[hybrid DFT (HSE06)] ZrSi2O6 [C2/c], temperature: 300: lattice thermal conductivity along c at 300 K by the Boltzmann equation in HSE06 = 12.91 W/(m K)